Computed values

Within r2SCAN+rVV10, polar Pca2₁ Hf0.5Zr0.5O2 containing Sr on 3.12% of cation sites together with compensating O-site vacancies on 1.56% of O sites ((111)-oriented film at -1% epitaxial strain, biaxial, one Zr16Hf15SrO63 special quasirandom structure, uniform switching through the Pbcm phase, oxygen ions passing through the cation planes) (remark: this method missed its lab check; real films switch at far lower fields) is found to have a forward-switching intrinsic Ec, from the steepest gradient of the energy–polarization path of 16.8 MV/cm and an intrinsic coercive field for backward switching, from the steepest slope of the energy path of 16.6 MV/cm.
Within PBEsol, Pca2₁ ZrO2 with 3.12% La on cation sites and 1.56% Cl on anion sites (σ = 0, one Zr31LaO63Cl SQS supercell, coherent polarization reversal with polar/spacer layer exchange) (remark: the same calculation in r2SCAN+rVV10 missed its lab check; another path to the same state is lower; real films switch at far lower fields) is found to have a forward-switching intrinsic Ec, from the steepest gradient of the energy–polarization path of 13.0 MV/cm and an intrinsic coercive field for backward switching, from the steepest slope of the energy path of 10.3 MV/cm.